First-principles data

Q: What does PBE0-D3(BJ) on r2SCAN+rVV10 geometries give for one triplet O2 molecule in a-Ga2O3 (at one cell's bottleneck, in a ring of 5 Ga and 5 O atoms, centred 1.66 Å from the nearest atom of the undisturbed glass, closest contact O to Ga 2.28 Å) (remark: not checked against measurements; a learned potential made the glass; bonds of the glass change; the search can miss sites where the gas takes an electron or reacts; a lower path may be missing)?
A: The permeation energy barrier ΔE_perm (top of the easiest pathway through the glass, with the free gas as zero) is 3.30 eV and the activation energy for diffusion, from the most stable site to the top of the easiest path through the glass is 2.40 eV.

Q: What does r2SCAN on r2SCAN+rVV10 geometries give for one H2O molecule in a-Nb2O5 (bottleneck of one cell, d(center–nearest atom) = 2.38 Å in the unperturbed host, guest–host d_min = 1.65 Å for H···O) (remark: not checked against measurements; a learned potential made the glass; bonds of the glass change; for the intact gas, which may also react with the glass; a lower path may be missing)?
A: The permeation energy barrier ΔE_perm (top of the easiest pathway through the glass, with the free gas as zero) is -0.20 eV and the activation energy for diffusion, from the most stable site to the top of the easiest path through the glass is 1.10 eV.